Calculated properties

crystal; symmetry; system; method; remark; ⁶⁹Ga principal hyperfine coupling constant (smallest in magnitude) [MHz]; ⁶⁹Ga principal hyperfine coupling constant (second largest in magnitude) [MHz]; largest-magnitude principal value of the ⁶⁹Ga hyperfine tensor [MHz]
wurtzite GaN; P6_3mc, #186; iron dopant on a gallium site adjacent to an arsenic dopant on a nitrogen site, charge 0, spin 5/2, about C3v symmetry, nucleus: Ga with 4 N at 1.94 to 1.97 Å, 4.71 Å from the atom with the most spin; DFT-HSE06; the isotropic part lacks core polarization; 3.03; 3.03; 4.70
monoclinic Ga2O3; -; native oxygen interstitial adjacent to a zirconium dopant on a gallium site, charge 0, spin 1/2, on the Ga site with 6 O at a mean 2.00 Å, about C1 symmetry, nucleus: Ga with 6 O at 1.86 to 2.18 Å, 3.35 Å from the atom with the most spin; DFT-HSE06; "this charge is never the stable one; the isotropic part lacks core polarization"; -27.9; -30.5; -30.7
zinc-blende GaAs; -; missing gallium atom adjacent to a boron dopant on a gallium site, charge -1, spin 1, about Cs symmetry, nucleus: Ga with 4 As at 2.44 to 2.50 Å, 4.32 Å from the atom with the most spin, mean of 2 alike; DFT-HSE06; the isotropic part lacks core polarization; -17.1; -20.1; -21.4
InGaZnO4; P2/m; Li on Zn's site next to Sn on Ga's site, Ga and Zn ordered in rows, charge +1, spin 1/2, about C1 symmetry, nucleus: Ga with 5 O at 1.86 to 2.10 Å, 1.98 Å from the atom with the most spin; DFT-HSE06; the isotropic part lacks core polarization; -62.5; -64.2; -66.6
zinc-blende GaP; -; zinc dopant on a gallium site adjacent to an oxygen dopant on a phosphorus site, charge -1, spin 1/2, about Cs symmetry, nucleus: Ga with 4 P at 2.36 to 2.37 Å, 3.94 Å from the atom with the most spin; DFT-HSE06; "this charge is never the stable one; the isotropic part lacks core polarization"; 110; 112; 126